When ClNa$_{3}$O$_{4}$W (P4/nmm, tetragonal) (structure from r2SCAN relaxation) is calculated with DD-r2SCANH with spin-orbit coupling, the theoretical E$_{gap}$ is 8.5 eV.

When hausmannite (manganese(II,III) oxide) is calculated with r2SCANh, the theoretical E$_{gap}$ is 2.2 eV.

When SrSeO4 (P21/c) is calculated with HSE06, the theoretical E$_{gap}$ is 6.0 eV.

We ran QSGW on layered LiCoO2 (R-3m) (on the r2SCAN+U structure) and found that its theoretical E$_{gap}$ is 4.5 eV.